formula, method, remark, "harmonic ΔG_ads at 200 °C, 10 Pa [eV]", "harmonic ΔG_ads at 300 °C, 10 Pa [eV]", "harmonic ΔG_ads at 400 °C, 10 Pa [eV]"
POF3 adsorbed on Co(0001), rev-vdW-DF2, "this method missed its lab check on binding energies; some starts fell apart, so it may be short-lived", 0.82, 1.04, 1.26
c-C5H6 adsorbate on the (110) facet of W, rev-vdW-DF2, this method missed its lab check on binding energies, -1.27, -0.99, -0.71
CH3CCCCH adsorbate on Mo(110), rev-vdW-DF2, this method missed its lab check on binding energies, -4.23, -3.93, -3.63
atomic Br adsorbed on Si-terminated hexagonal MoSi2(10-11), optB88-vdW//rev-vdW-DF2, the same calculation in rev-vdW-DF2 missed its lab check on binding energies; the surface itself rearranges, -2.10, -1.89, -1.69
N2/HfN(100) with mixed Hf/N termination, rev-vdW-DF2, this method missed its lab check on binding energies; the program warned about an electronic state, 0.36, 0.57, 0.78
CO2 adsorbate on Rh(211), optB88-vdW//rev-vdW-DF2, the same calculation in rev-vdW-DF2 missed its lab check on binding energies, 0.56, 0.81, 1.06
HCN on Mo/N-terminated β-Mo2N(001), optB88-vdW//rev-vdW-DF2, the same calculation in rev-vdW-DF2 missed its lab check on binding energies, -1.09, -0.84, -0.59
AlH2I/Al3Sc(111) with mixed Al/Sc termination, r²SCAN+rVV10//rev-vdW-DF2, "the same calculation in rev-vdW-DF2 missed its lab check on binding energies; some starts fell apart, so it may be short-lived", -0.79, -0.54, -0.28